Q: What does DFT (PBE) give for Cl incorporated on the O sublattice (site 1 of 2) in barium zirconium oxide BaZrO3 (P4/mmm, tetragonal) (under +1.5% of biaxial strain in the (001) plane, 16.7% Cl) (remark: doubtful)?
A: The lattice parameter c is 4.353 angstrom and the ΔV/V (per-atom volumes) is 3.578 %.

Task: estimate the PBE+D3(BJ) result for Br incorporated on the Se sublattice in 2H-WSSe (P63mc, hexagonal) (1 in 8) (remark: doubtful).
Answer: lattice parameter c 12.50 angstrom

Q: What does PBE+D3(BJ) give for Bi incorporated on the Te sublattice in Sn2SSe2Te (P3m1, trigonal) (under -1% of biaxial strain in the (0001) plane (on the ordered crystal's own axes), 1 in 4) (remark: doubtful)?
A: The lattice parameter c is 12.14 angstrom and the average distance from the dopant site to its 3 nearest neighbors is 3.221 angstrom.

Q: What does r2SCAN+rVV10 give for S incorporated on the Se sublattice (6-fold site) in GeSb2Se2Te2 (R3m, rhombohedral) (1 in 8) (remark: doubtful)?
A: The lattice parameter c is 40.47 angstrom.

Q: What does DFT-LDA give for the tantalum tungsten nitride TaWN2 (P3m1, trigonal) (remark: doubtful)?
A: The lattice parameter c is 6.130 angstrom.

Q: What does PBE+D3(BJ) give for P incorporated on the Te sublattice (site 2 of 5) in BiSb3SeTe5 (Cm, monoclinic) (1 in 15) (remark: doubtful)?
A: The lattice parameter c is 19.88 angstrom.

Q: What does DFT (PBEsol) give for tetragonal PbTiO3 (P4mm) (remark: doubtful)?
A: The lattice parameter c is 4.261 angstrom.
In experiments on it, a = 3.902, c = 4.143 Å (tetragonal perovskite).

Task: estimate the r2SCAN meta-GGA result for Sn incorporated on the Hf sublattice in t-HfO2 (1 in 8) (remark: doubtful).
Answer: lattice parameter c 5.182 angstrom, average distance from the dopant site to its 4 nearest neighbors 2.005 angstrom and ΔV/V (per-atom volumes) 0.409 %